clean Ge(001)-2×1, reaction Si (adatom) + Ge (top layer) → Si (top layer) + Ge (adatom) (an adatom's exchange into the top layer), 2.56 nm² cell
functional: r2SCAN+rVV10
remark: not checked against measurements
reaction energy ΔE: -0.11 eV
reaction energy to the product, at the best site found: -0.28 eV

fragmentation of the cyclic adsorbate CH(SiH3)CHCHCHCH into Cp and SiH3 adspecies on the silicon-terminated (112) facet of tetragonal MoSi2
functional: harmonic transition-state theory on r2SCAN+rVV10//rev-vdW-DF2
remark: the same calculation in rev-vdW-DF2 missed its lab check on barriers; the surface itself rearranges; a much lower path may exist
log10 of the reverse rate constant in s⁻¹ at 300 °C, per site at unit coverages: -2.0